1. Zn4CdO5 (Cm): PBEsol computed energy separation between the highest filled and lowest empty states 0.074 eV
2. CuPt-type Ga2AsSb, neutral antimony monovacancy (V_Sb), 28-atom host supercell: PBE electronic density of states near the Fermi level (within about 0.4 eV) 0.144 states/eV per atom
3. NbTaNa2O6 (R3): MACE-MPA-0 (machine-learned potential) K_0 111 GPa
4. α-MoCl3 (C2/m), sheet, 1 layer: PBEsol ionisation energy 5.30 eV
5. AlGaIn2N4 (I-42m), neutral gallium monovacancy (V_Ga), relative to the pure elements, supercell of 32 atoms: PET-OMat-S+D3(BJ) (machine-learned potential) E_form 7.01 eV
6. In2Al3P5 (Cm), neutral P vacancy (site 1 of 3), 30-atom cell, from the pure elements: PBEsol E_form 3.66 eV
7. GeSi2 (P-3m1), gallium incorporated on the silicon sublattice (Ga_Si) (next to 1 Ge and 3 Si), -1.2% biaxial strain in the (0001) plane (cubic {111}), 1 in 36 substituted: r²SCAN+rVV10 energy of substitution 0.35 eV
8. Ge2N2O (110) surface (Cmc2_1), 19.7 Å thick layer: vdW-DF-cx ionisation energy 6.56 eV